1. O dangling bond (one Hf back-bond) near the a-HfO₂/1L-WS₂ interface, in the amorphous HfO₂, 2.0 Å away from interface 1: r2SCAN+rVV10 (remark: one site in one model; the same calculation in HSE06 missed its lab check) transition level above valence band of monolayer WS2 (+1/-1) 0.05 eV